Simulation summary

## gaseous Nb(OH)3, name: trihydroxoniobium
ωB97X-D3(BJ) results
remark: a ground state's spin is unsure
centre-to-ligand Nb–O distance: 1.859 Å
angle between two Nb–O bonds: 120 degrees

## NbCl5 + H2O2 → Nb(OOH)Cl4 + HCl (gas-phase protonolysis)
ωB97X-D3(BJ) results
r_Nb–O (new bond in product 1): 1.95 Å
MBO of the newly formed Nb–O bond in product 1: 1.31
Hirshfeld charge q(Nb) in the first product: 0.75 e
d(H–Cl) of the new bond in the second product: 1.28 Å
Mayer bond order of the second product's new hydrogen–chlorine bond: 0.99